Calculated properties

Formula, Symmetry, Method, Result
Mg2TiTaN4, P2/m, r²SCAN, DOS at E_F with SOC 0.25 per eV per atom; spin-orbit-corrected cohesive energy E_coh 5.78 eV/atom
Tl2Pd3(P2O7)2, "Imma, no. 74", r²SCAN, Tl 6s electron count per atom (filled states) 1.9; centroid of the occupied Tl 6s PDOS (E_VBM = 0) -3.17 eV; Tl 6p electron count per atom (filled states) 0.4; centroid of the occupied Tl 6p PDOS (E_VBM = 0) -3.91 eV; Pd 4d electron count per atom (filled states) 8.6; centroid of the occupied Pd 4d PDOS (E_VBM = 0) -1.57 eV